{"formula": "interstitially incorporated Au in amorphous Ti₄₇N₃₃O₂₀", "case": "optimized from starting points in the largest free-volume pockets, avg. over sites", "xc": "r²SCAN", "remark": "a learned potential made the glass", "Q_B(Au), relaxed site [e]": -0.78, "volume of the Bader basin of Au at its resting site [Å³]": 23.6, "magnetic moment of Au at its equilibrium site [μB]": 0, "relaxed NN distance around Au [Å]": 2.45}
{"formula": "one carbon atom introduced into the amorphous W₂C structure", "case": "mean over configurations, highest saddle point along the easiest infinite (percolating) pathway", "xc": "r²SCAN", "remark": "a learned potential made the glass", "C–host nearest-neighbor distance [Å]": 1.91, "CN of C": 5}
{"formula": "fifth transition state in the aqueous cleavage of the Ge-N bond of GeF3-NH2 (a cluster model of the oxidised surface of a nitride of Ge) by F⁻", "case": "3 further explicit waters, etchant at 1 mol/L, associative path; at this point: Ge-N breaks", "xc": "ωB97M-V/SMD//B3LYP-D4", "WBI(Ge–N_leaving)": 0.07, "IAO charge on the central Ge atom [e]": 1.88, "IAO charge on the leaving N [e]": -0.85}
{"formula": "clean Ge(100)-p(2×2) with buckled dimers", "case": "band of the rock of CH3 bonded to N (mixed with the antisymmetric N-C stretch of CH3 bonded to N; the 4th highest in wavenumber of 4 such; one mode per cell) at the reacting site after the step SiMe3(NMe2) → SiMe3* + NMe2*, 1.3 nm² supercell", "xc": "rev-vdW-DF2", "remark": "not checked against measurements; the product may have lower forms", "I_IR per cell (E ⊥ surface) [km/mol]": 0.3}
{"formula": "A-La₂O₃", "case": "nearest-neighbor Al_La–F_O pair, charge +1, at a 6-fold site of O, Cs symmetry, local vibrational mode: the 2nd highest of 4", "xc": "r²SCAN", "remark": "its lab check passed, but had no case like this", "vibrational frequency in the harmonic approximation [cm-1]": 670, "harmonic wavenumber for a supercell of 70 lattice sites with single-k-point sampling [cm-1]": 672}
{"formula": "clean rutile TiO₂(110)", "case": "In atom (in C2H6In; bonded to 2 C, and to 2 O of the surface) of the adsorbed product of the step InMe3 → InMe2* + Me*, surface coverage 0.87 nm⁻²", "xc": "PBEsol ΔSCF on r²SCAN+rVV10 geometries", "remark": "not checked against measurements; the product may have lower forms", "ΔBE(In 3d5/2) vs. In bonded to 3 C in InMe3(g) [eV]": 0.00}
{"formula": "Mg_6 cluster adsorbed on Ti(0001)", "case": "most stable cluster geometry obtained, surface reaction not included", "xc": "RPBE", "remark": "the same calculation in r2SCAN+rVV10 missed its lab check; a larger cell may hold a lower, longer shape; the slab's magnetism may be an artefact", "energy gain per atom on clustering of isolated adatoms (positive if clustering is favorable) [eV]": 0.00, "E_(N−1) + E_1 − E_N (adsorbed clusters and isolated adatom) [eV]": 0.07, "formation energy per metal atom (reference: bulk metal) [eV]": -0.30, "average binding energy per atom of the supported cluster, free-atom reference (positive = bound) [eV]": 1.63, "reaction energy for dissociation into adsorbed fragments of 4 and 2 atoms [eV]": 0.07, "reaction energy for dissociation into adsorbed fragments of 3 and 3 atoms [eV]": 0.04}
{"formula": "R3m γ-InSe with 2% Cl_Se (Cl concentration 3.4×10²⁰ cm⁻³)", "case": "bulk layered crystal, neutral periodic doping, site neighboring 3 In on the upper (+z) half of its layer, lattice not relaxed after doping (undoped r2SCAN+rVV10), without SOC", "xc": "r²SCAN on r²SCAN+rVV10 geometries", "remark": "not checked against measurements; the sampled k-points may miss some valleys", "ε_F − ε_c for the undoped host with a jellium background at matched electron concentration [eV]": 0.724}
{"formula": "cubic BAs", "case": "Cr_B center, N↑ − N↓ equivalent to 2 μB at q = +1 and 3 μB at q = 0", "xc": "r²SCAN", "remark": "may be a broken-symmetry spin state; the carrier changes its orbital on the way; such barriers missed their lab check, and real ones can be far lower", "Marcus barrier for electron capture in charge state +1 [eV]": 1.10, "non-radiative hole-capture barrier by Marcus theory, starting from charge state 0 [eV]": 0.02}
{"formula": "monoclinic ZrO₂", "sg": "P2₁/c", "case": "nearest-neighbor Ti_Zr–v_O pair, most favourable atomic arrangement for each defect charge", "xc": "DD-r²SCAN", "remark": "not checked against measurements", "lowest principal value of the defect elastic dipole, q = +2, Fermi energy at the valence-band maximum (expansion positive) [eV]": -15.2, "middle eigenvalue of the elastic dipole tensor, charge state +2, E_F at the valence band maximum (positive for lattice expansion) [eV]": -5.3, "largest principal elastic dipole component, q = +2, Fermi level referenced to and set at the VBM (positive sign for lattice dilation) [eV]": -1.4}
{"formula": "CH₃CH₂OH(ad) on a Mo(110) slab preloaded with 2.3 acac ligands per nm²", "case": "1.75 nm² cell, acac: acetylacetonate", "xc": "optB88-vdW//rev-vdW-DF2", "remark": "the same calculation in rev-vdW-DF2 missed its lab check on clean surfaces; the layer has a lower arrangement that the search missed; the clean surface's cell may differ in width", "E_ads − E_ads(clean surface), positive if weaker [eV]": 0.05}
{"formula": "amorphous InGaZnO₄ with 6.9 OH/nm²", "case": "band of the bend of OH bonded to Ga and In (the highest in wavenumber of 3 such; one mode per cell) at the reacting site after the step O-H* + AlMe3 → O-AlMe2* + CH4, 1.2 nm² supercell", "xc": "GGA-PBEsol", "remark": "not checked against measurements; one small patch, and a learned potential made the glass; the product may have lower forms", "I_IR per cell (E ⊥ surface) [km/mol]": 3.2}
{"formula": "cubic diamond (C)", "case": "nearest-neighbor Si_C–v_C pair, charge -1, spin 1/2, about C2h symmetry, nucleus: C with 4 C at 1.52 to 1.56 Å, 1.52 Å from the atom with the most spin, mean of 4 alike", "xc": "HSE", "¹³C hyperfine tensor eigenvalue with the smallest absolute value [MHz]": -1.28, "¹³C hyperfine principal value A_2 (intermediate in magnitude) [MHz]": -6.78, "largest-magnitude principal value of the ¹³C hyperfine tensor [MHz]": -7.49, "core contribution to A_iso(¹³C) [MHz]": -1.32}
{"formula": "the reaction AlH(CH3)2* → AlH(CH3)* + CH3* on Al-terminated Al3Ti(110) precovered with 17.1 Al per nm²", "case": "1.4 nm² cell", "xc": "rev-vdW-DF2", "remark": "this method missed its lab check on clean surfaces' barriers; the barrier may be too high, as the path starts above the reactants' lowest state; the clean surface's value is doubtful", "ΔΔE_TS (covered − clean, each vs. gas phase) [eV]": 0.67}
{"formula": "reaction Mo((CH3)3CN)2* → Mo((CH3)3CN)* + (CH3)3CN* on Mo/N-terminated β-Mo2N(001)", "xc": "optB88-vdW//rev-vdW-DF2", "remark": "the same calculation in rev-vdW-DF2 missed its lab check; the program warned about an electronic state", "activation energy from the adsorbed reactant [eV]": 1.71}
{"formula": "gas-phase reaction AlH2(iPr-amd) → AlH(CH3CH(CH3)NC(CH2)NCH(CH3)CH3) + H2", "case": "iPr-amd: N,N'-diisopropylacetamidinate", "xc": "PBE0-D3(BJ)", "remark": "the same calculation in ωB97M-V missed its lab check on main-group barriers", "single-step activation entropy at 298 K and 1 bar [J/(mol K)]": -30}
{"formula": "amorphous In-Ga-Zn oxide (In:Ga:Zn = 2:2:1)", "case": "hydroxyl's O at interstitial H (charge +1)", "xc": "LAK with a full core hole on r²SCAN geometries", "remark": "such values missed their lab check; a learned potential made the glass; some sites include a lasting rearrangement of the glass", "first-moment (centroid) shift ΔE of the O K-edge absorption versus the same atom in the defect-free host, mean for the 3 sites coordinated to 2 In and 1 Ga [eV]": 0.82, "first-moment (centroid) shift ΔE of the O K-edge absorption versus the same atom in the defect-free host, mean for the 4 sites coordinated to 2 In and 1 Zn [eV]": 0.98, "site-matched ΔE_c of the O K edge relative to the pristine host, averaged over 4 sites bonded to 3 In [eV]": 1.07, "first-moment (centroid) shift ΔE of the O K-edge absorption versus the same atom in the defect-free host, mean for the 5 sites coordinated to 1 In and 1 Ga [eV]": 1.10, "centroid shift of the O K-edge X-ray absorption, same atom with versus without the defect, mean over 4 sites bonded to 1 In, 1 Ga and 1 Zn [eV]": 0.82, "first-moment (centroid) shift ΔE of the O K-edge absorption versus the same atom in the defect-free host, mean for the 3 sites coordinated to 1 In and 1 Zn [eV]": 0.87}
{"formula": "4H-SiC", "case": "nearest-neighbor C_Si–v_Si pair, at the h site of Si and the k site of Si, spin moment 2 μB in charge state -2 and 1 μB in charge state -3", "xc": "HISS", "remark": "the spin is unsure; such values missed their lab check", "emission bandwidth at 0 K for hole capture by a center of charge -3 [eV]": 0.43}
{"formula": "the reaction cyclo[CH(O)CHCHCH2CHCH]* + O* → cyclo[CH(O)CHCHCHCHCH]* + OH* on Rh(100)", "xc": "harmonic transition-state theory on optB88-vdW//rev-vdW-DF2", "remark": "the same calculation in rev-vdW-DF2 missed its lab check on barriers", "log10(k_f/s⁻¹) at 200 °C, per site at unit coverages": 3.3, "log10(k_f/s⁻¹) at 300 °C, per site at unit coverages": 5.0, "log10(k_f/s⁻¹) at 400 °C, per site at unit coverages": 6.1}
{"formula": "bixbyite Y₂O₃", "case": "nearest-neighbor Hf_Y–v_O pair, most favourable atomic arrangement for each defect charge", "xc": "r²SCAN", "remark": "not checked against measurements", "V_rel (q = 0) [Å³]": -4.9}
{"formula": "C₂H₂ adspecies on the Al termination of Ni₂Al₃(101̄1)", "xc": "optB88-vdW//rev-vdW-DF2", "remark": "the same calculation in rev-vdW-DF2 missed its lab check", "adsorption energy (negative values indicate binding) [eV]": -2.95, "formation energy with CH₄(g) and H₂(g) as reference states [eV]": 1.48}
{"formula": "Zn₇MgSe₈", "sg": "F4̄3m", "case": "Nᵢ center, ordered alloy", "xc": "G0W0 from r²SCAN + r²SCAN relaxation energies", "remark": "a lower state may be missing; the host's gap may be too narrow; not converged with the cell's size; not checked against measurements", "(0/1-) defect level above the top of the valence band [eV]": 1.93}
{"formula": "amorphous SiO₂ with a surface OH density of 4.1 nm⁻²", "case": "reaction (O)2Sn(NMe2)2* + H2O → (O)2Sn(NMe2)(OH)* + HNMe2 (co-reactant's ligand exchange; following O-H* + Sn(NMe2)4 → O-Sn(NMe2)3* + HNMe2 and then O-H* + O-Sn(NMe2)3* → (O)2Sn(NMe2)2* + HNMe2; the grafted Sn is bonded to two O of the surface), 1.45 nm² surface cell", "xc": "HSE06-D3(BJ)//r²SCAN+rVV10", "remark": "r2SCAN+rVV10 missed its lab check on barriers; one patch of a glass that a learned potential made", "E_a (from the adsorbed state) [eV]": 0.50, "energy of the activated complex with the isolated reactants taken as zero [eV]": -0.15, "back-reaction barrier from the surface-bound products [eV]": 1.28, "overall kinetic barrier (largest E_later − E_earlier over all pairs of states, counting desorption) [eV]": 1.43}
{"formula": "I adsorbed on clean Al(100), coverage 0.8 nm⁻²", "case": "removal of one surface atom as AlI(g), surface unit cell of 1.27 nm²", "xc": "r²SCAN+rVV10", "remark": "not checked against measurements; an upper bound", "lowest removal energy found among the sites, with any ligands supplied by the surface [eV]": 2.66}